| Formula | Space group | Theory | Result |
|---|---|---|---|
| tetragonal RuMoTi4B4 | No. 83 | DFT (r2SCAN) | formation energy -0.84 eV/atom |
| rhombohedral Sr2BN5 | No. 166 | DFT (r2SCAN) | magnetic moment 0.00 μB/atom |